{"compound": "tetragonal Ti-Nb-Zn compound Ti4Nb4Zn(100) slab", "space_group": "No. 139", "system": "14.0 Å thick layer", "method": "HSE06", "remark": "doubtful: it includes the strain energy of another functional's geometry", "γ_surf [J/m²]": 2.15}
{"compound": "orthorhombic Cd2 Hg3 S3 Se2(010) slab", "space_group": "No. 44", "system": "8.5 Å thick layer", "method": "HISS", "remark": "doubtful: it includes the strain energy of another functional's geometry", "γ_surf [J/m²]": 0.27}
{"compound": "tetragonal Mg-Zn-In compound Mg3Zn2In(110) slab", "space_group": "No. 123", "system": "9.2 Å thick layer", "method": "HISS", "remark": "doubtful: it includes the strain energy of another functional's geometry", "γ_surf [J/m²]": 0.73}
{"compound": "tetragonal scandium ruthenium silicide Sc4Ru3Si(110) slab", "space_group": "No. 123", "system": "6.9 Å thick layer", "method": "HSE06", "remark": "doubtful: it includes the strain energy of another functional's geometry", "γ_surf [J/m²]": 2.00}
{"compound": "orthorhombic ordered Hg0.4Zn0.6Se(100) slab", "space_group": "No. 44", "system": "8.2 Å thick layer", "method": "LDA", "remark": "doubtful: it includes the strain energy of another functional's geometry", "γ_surf [J/m²]": 0.39}
{"compound": "orthorhombic zirconium cobalt silicide ZrCoSi(001) slab", "space_group": "No. 62", "system": "17.6 Å thick layer", "method": "HSE06", "remark": "doubtful: it includes the strain energy of another functional's geometry", "γ_surf [J/m²]": 2.77}
{"compound": "orthorhombic Mn-Fe-Al compound MnFe6Al5(010) slab", "space_group": "No. 65", "system": "6.0 Å thick layer", "method": "SevenNet-l3i5 (machine-learned potential)", "γ_surf [J/m²]": 1.76}
{"compound": "Ge5SSe3Te", "space_group": "R3m", "system": "(11-20) surface, 4.0 Å film", "method": "BLYP", "remark": "doubtful: it includes the strain energy of another functional's geometry", "γ_surf [J/m²]": 0.01}
{"compound": "tetragonal Ba-Mn-Bi compound BaMn2Bi2(100) slab", "space_group": "No. 139", "system": "9.1 Å thick layer", "method": "HSE12", "remark": "not the ground state; doubtful: it includes the strain energy of another functional's geometry", "γ_surf [J/m²]": 0.76}
{"compound": "orthorhombic lanthanum cobalt germanide LaCoGe2(001) slab", "space_group": "No. 63", "system": "12.6 Å thick layer", "method": "r2SCAN+rVV10", "remark": "doubtful: it includes the strain energy of another functional's geometry", "γ_surf [J/m²]": 1.43}
{"compound": "Zr2RhAu6", "space_group": "C2/m", "system": "(001) surface, 6.2 Å film", "method": "r²SCAN", "γ_surf [J/m²]": 1.57}
{"compound": "Ti5MoC6", "space_group": "C2/m", "system": "(010) surface, 4.6 Å film", "method": "WC", "remark": "doubtful: it includes the strain energy of another functional's geometry", "γ_surf [J/m²]": 3.89}
{"compound": "monoclinic titanium gallium carbide Ti3GaC(110) slab", "space_group": "No. 12", "system": "8.9 Å thick layer", "method": "PET-MAD-S 1.6 (machine-learned potential)", "γ_surf [J/m²]": 2.62}
{"compound": "tetragonal ruthenium aluminum silicide Ru2AlSi(110) slab", "space_group": "No. 123", "system": "6.2 Å thick layer", "method": "PET-OMAD-S (machine-learned potential)", "γ_surf [J/m²]": 2.24}
{"compound": "orthorhombic potassium thallium copper chloride KTlCu2Cl4(010) slab", "space_group": "No. 23", "system": "11.0 Å thick layer", "method": "PBEsol", "γ_surf [J/m²]": 0.16}
{"compound": "monoclinic Ti-Al compound Ti2Al5(100) slab", "space_group": "No. 12", "system": "5.7 Å thick layer", "method": "EAM (force field)", "γ_surf [J/m²]": 1.27}